First-principles data

Compound & Symmetry & System & Method & Remark & Result & expt. \\
\hline
trigonal Si2 Te3 & P$\bar{3}$1m, #162 & - & r2SCAN+rVV10 & - & computed band gap 0.00 eV & Si2 Te3 (hexagonal, P-31c): band gap 1.89 eV \\
monoclinic Ag1 Hg1 In1 Te3 & Cm, #8 & ordering with Cm symmetry, 57% of pairs unlike & TM & doubtful: it includes the strain energy of another functional's geometry & E$_{f}$ -0.11 eV atom⁻¹ & - \\